Simulation summary

We ran MS2 on La2MgGeO6 [P4/mmm] and found that its calculated E_g^dir is 3.288 eV.

When WS3 [P-421m] is calculated with PBE+D3(BJ), the hole eff. mass (directional harmonic avg.) is 0.961 m_e.

We ran PBE+U on CrLiRbO3 [Cmcm] and found that its largest single-site spin moment (m_max) is 2.120 μ_B.

We ran PBEsol on calcite-type zinc(II) carbonate (P = 5 GPa) and found that its conduction-band effective mass is 0.69 m_e.

When AgInO [Cmme] is calculated with PBEsol, the crystallographic density D_x is 7.373 g/cm3, the average nearest-neighbor distance is 2.151 Å, the unit-cell edge length a is 6.789 Å, the lattice constant b is 8.679 Å, the unit-cell edge length c is 3.649 Å and the mean Ag-site bond distance (CN = 2) is 2.104 Å.

When HfWCN [Pmn21] is calculated with r2SCAN, the density of states N(E) averaged over approximately E_F ± 0.2 eV is 0.632 states/eV per atom.

When Zn3Cd3S5Se [P3m1] (uniaxially strained by +1% along [11-20]) is calculated with LDA, the mean atomic volume is 22 Å³ per atom.

We ran LDA on InCuPdCo [F-43m] and found that its ΔH_f is 0.0 eV/atom.

When NbBiBa2O6 [P4/mmm] is calculated with PBE (remark: doubtful: it includes the strain energy of another functional's geometry), the ΔH_f is -2.3 eV/atom.

When Co2V4B [Fd-3m] is calculated with PBE, the ΔH_f is -0.2 eV/atom.

When 2H-tungsten(IV) selenide ((0001)-plane biaxial strain: +2.4%, cell clamped out of plane) is calculated with r2SCAN+rVV10, the calculated band gap is 0.9 eV. Experimentally, WSe2 (P63/mmc) has a band gap of 1.2 eV (n-type).

When TiZrCaSrO6 [P-42c] (uniaxially strained by +1% along [001]) is calculated with HSE06, the calculated band gap is 4.4 eV.